With DFT (r2SCAN), we obtain for a Ga atom (bonded to 4 O; 3.93 Å from the defect) at an O vacancy holding two H (charge 0; as two H on metals; the missing O was bonded to 1 Ga and 2 Zn; nearest metals Zn at 1.7 Å, Ga at 2.2 Å, Zn at 2.6 Å, Zn at 3.3 Å and Ga at 3.7 Å) in InGaZnO4 (amorphous, low density, 5.53 g/cm³) (remark: not checked against measurements; a learned potential made the glass; includes a lasting rearrangement of the glass; with the core hole its sign may differ) an initial-state Ga 1s core-level shift (CLS) from the mean Ga binding energy in the defect-free film of -0.32 eV and a change in the atom's initial-state Ga 1s binding energy on introducing the defect of -0.46 eV.